Calculated properties

| Formula | Space group | System | experiment | Theory | Result |
|---|---|---|---|---|---|
| cubic IrBiTe | P2₁3, #198 | temperature: 300 | - | Boltzmann equation in r2SCAN+rVV10 | lattice thermal conductivity (κxx + κyy + κzz)/3 at 300 K (r2SCAN, BTE) 13.66 W m-1 K-1; smallest eigenvalue of the κL tensor at 300 K (r2SCAN-BTE) 13.66 W m-1 K-1; ratio of maximum to minimum directional lattice thermal conductivity at 300 K from the Boltzmann transport equation with the r2SCAN functional 1.00; average phonon linewidth-to-frequency ratio at 300 K from the Boltzmann transport equation with r2SCAN 0.26 %; off-diagonal share of the lattice thermal conductivity at 300 K from r2SCAN Boltzmann transport 0.47 % |
| full-Heusler Pd₂LiSi | - | spin-orbit: if heavy | - | anisotropic Eliashberg theory in r2SCAN | superconducting transition temperature from anisotropic Eliashberg theory in r2SCAN, including any correction for spin-orbit coupling 1.2 K |
| CuAu-I ordered In₀.₅Ga₀.₅As | P4̄m2, #115 | - | - | r2SCAN+rVV10 | bulk modulus K 66 GPa |
| NiAs-type magnesium selenide | P6₃/mmc, #194 | - | MgSe (zinc blende, F-43m): band gap 4.05 eV (300 K) | DFT-HSE06 | calculated bandgap 3.35 eV |
| CdZn2TeBr4 | I-4m2 | - | - | DFT-HSE06 | calculated direct band gap 2.73 eV |
| Ca4MnGe | P4/nmm | - | - | DFT-r2SCAN | E_f -0.29 eV atom⁻¹ |
| monoclinic bismuth nickel oxide | P2₁/c, #14 | temperature: 300 | - | Boltzmann equation in PET-OMat, on a structure that the potential relaxed and DFT didn't | MLIP-BTE ⟨κ_lat⟩ at 300 K 0.76 W m-1 K-1; largest eigenvalue of the κl tensor at 300 K (MLIP + BTE) 0.80 W m-1 K-1; lowest directional lattice thermal conductivity at 300 K from the Boltzmann transport equation with a machine-learning interatomic potential 0.74 W m-1 K-1; MLIP-based Boltzmann-transport lattice thermal conductivity anisotropy (highest/lowest direction) at 300 K 1.07; κL,avg (300 K, isotopically pure, BTE, MLIP) 0.76 W m-1 K-1; mean ratio of phonon linewidth to phonon frequency at 300 K from the Boltzmann equation with MLIP force constants 6.02 % |
| rhombohedral Zr₆BeI₁₂ | R3̄, #148 | - | - | DFT-HSE06 | calculated bandgap 1.45 eV |
| cubic AlNi₂Si | Fm3̄m, #225 | - | - | DFT-r2SCAN | ρ 6.42 g/cc; signed distance to the hull of all other phases (positive above) 46 meV/atom; cohesive energy of the solid 4.93 eV atom⁻¹; N(EF) 0.28 per eV per atom |
| tetragonal AlGaZnSiN₄ | I4̄, #82 | temperature: 600, bands: hse06, doping: 21 | - | r2SCAN's bands fitted to HSE06's (with spin-orbit coupling) | HSE06+SOC band gap of the bands used (negative for band overlap) 4.21 eV |
| orthorhombic ordered Sn₀.₅Ge₀.₅Se₀.₅S₀.₅ | Pmn2₁, #31 | - | - | r2SCAN, averaged at 300 K, over all directions | ⟨mh*⟩ 0.52 m_e |
| tetragonal CuTlO | I4̄m2, #119 | temperature: 300, bands: hse06, carriers: holes, doping: 19 | - | strained cells' stresses (r2SCAN+U) | longitudinal elastic constant cl (input to AMSET) 45 GPa |
| trigonal Ti₂HfZn₃N₆(011̄6) | P3m1, #156 | - | - | DFT-PBEsol | surface energy γ 1.31 J m-2 |
| AgScSe2 | P-3m1 | - | - | r2SCAN's bands fitted to HSE06's (with spin-orbit coupling) | E_CBM − E_VBM of the bands used (HSE06+SOC) 1.38 eV |
| rhombohedral ordered Na₀.₅Li₀.₅Ag₃NiPdO₆ | R3, #146 | temperature: 300 | - | derived from AMSET without the carriers' screening of phonons (r2SCAN's bands fitted to HSE06's, with spin-orbit coupling), and from the phonons' Boltzmann equation (r2SCAN+U) | figure of merit zT at 600 K and optimal electron doping, with κl scaled from its 300 K value 0.4 |
| orthorhombic Nb₂ON₂F | Fmmm, #69 | - | - | DFT-r2SCAN | shear modulus G 63 GPa; Young's modulus 167 GPa |
| hexagonal Be₂Mo₂C₃ | P6₃/mmc, #194 | - | - | DFT-r2SCAN | atomic volume 8.7 Å^3/atom |
| trigonal ordered Mg₀.₇Cd₀.₃Se₀.₂S₀.₈ | P3m1, #156 | - | - | DFT-HSE06 | calculated bandgap 2.08 eV |
| tetragonal Cu₂YNaO₄ | I4/mmm, #139 | - | - | r2SCAN+U | calculated direct band gap 1.48 eV; calculated Eg^SOC 0.87 eV |
| monoclinic HfSi₂O₆ | C2/c, #15 | - | - | DFT-r2SCAN | r2SCAN-BTE κl ∥ a at 300 K 9.17 W m-1 K-1; phonon thermal conductivity along b at 300 K from r²SCAN Boltzmann transport calculations 9.34 W m-1 K-1; lattice contribution to the c-axis thermal conductivity at 300 K from Boltzmann transport theory at the r2SCAN level 13.51 W m-1 K-1; phonon MFP at 50% of cumulative κL at 300 K from the Boltzmann transport equation with r2SCAN 43.7 nm; isotopically pure average lattice thermal conductivity at 300 K (r2SCAN, BTE) 10.48 W m-1 K-1; four-phonon scattering fraction for heat-carrying modes at 300 K from the Boltzmann transport equation with r2SCAN 14.0 % |
| orthorhombic InCs₂AsTe | Ima2, #46 | - | - | r2SCAN+rVV10 | net magnetic moment μ 0.00 μB per atom |
| ZrTiO4 | P2/c | - | - | DFT-r2SCAN | ε_elec from r2SCAN 5.67 |
| Ba3RuH6O | P4/mbm | - | - | DFT-r2SCAN | atomic volume 14.5 Å^3/atom |
| Na2ZnGa3F12 | P-1 | - | - | r2SCAN, from the Fermi surface | ⟨ωp⟩ 2.77 eV |
| SnWO4 | P21/c | - | - | DFT-r2SCAN | plasma frequency anisotropy ωp,mid/ωp,max along the principal axes 0.90; solar absorptance of a flat surface 75 %; T_vis (daylight, 200 nm thick film) 1 %; negative of the ratio of the real to the imaginary part of the permittivity at 555 nm 0.00; reflectance R at λ = 555 nm 20 %; ΔR between polarizations at 555 nm 26 points |
| 4H-metallic silver | P6₃/mmc, #194 | - | - | DFT-r2SCAN | E_f 0.00 eV atom⁻¹ |
| Sr3PbS4 | Pm-3m | - | - | r2SCAN+rVV10 | splitting between the lowest and next conduction bands at the conduction band minimum 0.00 eV; smallest energy separation to the next band among states near the valence band maximum 1.39 eV; smallest principal effective mass of holes 0.19 m_e; highest hole effective mass in any crystal direction 0.19 m_e; depth of the highest opposite-spin valence state below the valence band maximum 0.00 eV; vertical energy spacing from the valence band edge to the next band below 1.50 eV |
| tetragonal AlZn₂Rh₃ | P4/mmm, #123 | spin-orbit: if heavy | - | DFT-r2SCAN | r2SCAN electron-phonon resistivity at 300 K in the lowest-resistivity direction, including any SOC correction 3.83 uOhm cm; ratio of worst-direction to best-direction resistivity in r2SCAN, after any SOC correction 1.31; phonon-limited electrical resistivity at 77 K from the Ziman formula 0.64 uOhm cm; r2SCAN phonon-limited temperature coefficient of resistivity α at 300 K with any correction for spin-orbit coupling 0.365 % per K; Drude momentum relaxation time of electrons at 300 K in r2SCAN, with any spin-orbit coupling correction included 31.0 fs; Drude plasma frequency from r2SCAN, SOC-corrected where applicable 6.17 eV |
| orthorhombic Al₂Cu₂SrSi | Cmmm, #65 | - | - | DFT-r2SCAN | bulk resistivity at room temperature 14.7 uOhm cm |
| monoclinic MgBa₃Te₂S₃ | P2₁, #4 | - | - | DFT-HSE06 | calculated bandgap 1.35 eV |
| tetragonal ScKSi | P4/nmm, #129 | - | - | DFT-r2SCAN | net magnetic moment μ 0.00 μB per atom |
| cubic RhMgSm₄ | F4̄3m, #216 | - | - | DFT-r2SCAN | photon-energy span of the hyperbolic band 0.00 eV; metric chroma (C*) 3; L* 81; CIE a* -2; colour coordinate b* 2; minimum ħω_p over polarizations 1.59 eV |